{"formula": "Sb2Te5", "case": "neutral antisite antimony on the tellurium sublattice (4-fold site) in a sheet, 35-atom cell, Sb-rich growth conditions", "xc": "HSE06 hybrid DFT", "remark": "doubtful: it includes the strain energy of another functional's geometry", "energy of formation [eV]": 0.55}
{"formula": "SrHfO3 (strontium hafnate)", "sg": "R-3c", "case": "neutral hafnium vacancy, 30-atom supercell", "xc": "r²SCANh", "total spin magnetic moment of the cell [μB]": 4}
{"formula": "BaPt2CuGa4", "sg": "R-3m", "case": "neutral antisite platinum on the gallium sublattice (10-fold site), 32-atom supercell, referenced to the pure elements", "xc": "r2SCAN meta-GGA", "energy of formation [eV]": 0.02}
{"formula": "lithium azide (LiN3)", "sg": "C2/m", "case": "(010) surface, 6.6 Å film", "xc": "HISS", "calculated direct band gap [eV]": 6.131}
{"formula": "LaCuIn", "sg": "P31m", "xc": "BLYP", "DOS within ~0.4 eV of EF [states/eV per atom]": 0.685}
{"formula": "CsCdTlCl6", "sg": "P312", "xc": "HSE06 hybrid DFT", "lattice parameter a [Å]": 6.858, "c [Å]": 7.797}
{"formula": "Ti2TaNbSe8", "sg": "Cm", "xc": "HSE06 hybrid DFT", "DOS within ~0.4 eV of EF [states/eV per atom]": 0.280}
{"formula": "Li2CuRhO4", "sg": "P2/m", "case": "gold on the copper site, 1 out of 4", "xc": "r2SCAN meta-GGA", "lattice parameter a [Å]": 5.362, "b-axis lattice constant [Å]": 2.853, "c [Å]": 5.801, "average distance from the dopant site to its 4 nearest neighbors [Å]": 2.006, "volume change per atom [%]": 3.631}